Calculated properties

When K2U2MoO10 (P21/c) is calculated with r2SCAN meta-GGA, the EFG tensor eigenvalue Vzz for Mo is 4.93 ×10²¹ V/m², the molybdenum electric field gradient (EFG) asymmetry parameter is 0.66, the magnitude of CQ(Mo) is 2.62 MHz and the position of the highest-frequency peak in the molybdenum NQR spectrum is 0.734 MHz. We ran r2SCAN meta-GGA on Ti3CoIr2 (Cmmm) and found that its EFG tensor eigenvalue Vzz for Co is 3.55 ×10²¹ V/m², its cobalt electric field gradient (EFG) asymmetry parameter is 0.08, its magnitude of CQ(Co) is 36.0 MHz and its position of the highest-frequency peak in the cobalt NQR spectrum is 7.71 MHz. We ran r2SCAN meta-GGA on Sn2(PO4)2(SO4) (Cc) and found that its EFG tensor eigenvalue Vzz for S is 1.29 ×10²¹ V/m², its sulfur electric field gradient (EFG) asymmetry parameter is 0.23, its magnitude of CQ(S) is 2.16 MHz and its position of the highest-frequency peak in the sulfur NQR spectrum is 1.09 MHz. We ran r2SCAN+rVV10 on PrOI (P4/nmm) and found that its EFG tensor eigenvalue Vzz for O is 0.55 ×10²¹ V/m², its oxygen electric field gradient (EFG) asymmetry parameter is 0.00, its magnitude of CQ(O) is 0.342 MHz, its position of the highest-frequency peak in the oxygen NQR spectrum is 0.103 MHz, its EFG tensor eigenvalue Vzz for I is -5.57 ×10²¹ V/m² and its iodine electric field gradient (EFG) asymmetry parameter is 0.00.